rev-vdW-DF2 predicts that the reaction SiCl* → Cl* + Si* on Si-terminated hexagonal MoSi2(10-11) has a transition-state Si–Cl bond length for the bond being broken of 2.51 Å, an imaginary frequency of the transition state (magnitude, rigid slab) of 99 cm⁻¹, a q_ads(TS), net Bader charge of -0.44 e and an E_ZPE(TS) − E_ZPE(IS) of -0.02 eV.